1. K4Au4SeS7 [Imm2, No. 44]: PBEsol+D3 (remark: doubtful: it includes the strain energy of another functional's geometry) KAuSe2–KAuS2 mixing energy (P4/mbm endmembers as reference) 1.686 meV per atom